Simulation summary

bare C-type (bixbyite) In2O3(111), band of the Hf-O stretch of O bonded to Hf and two In (one mode per cell) at the reacting site after the step HfCl4 → HfCl3* + Cl*, 1.8 nm² cell
functional: rev-vdW-DF2
remark: the product may have lower forms
average length of the stretching bonds: 2.009 Å

(101) surface of α-cristobalite SiO2 with 4.9 Q³ silanols/nm², band of the Si-O stretch of OH bonded to Si (mixed with the bend of OH bonded to Si; motion of the slab's own bonds; 5 modes per cell) at the reacting site before the step O-H* + SiH3(NiPr2) → O-SiH3* + HNiPr2, 1.6 nm² cell
functional: rev-vdW-DF2
average length of the stretching bonds: 1.644 Å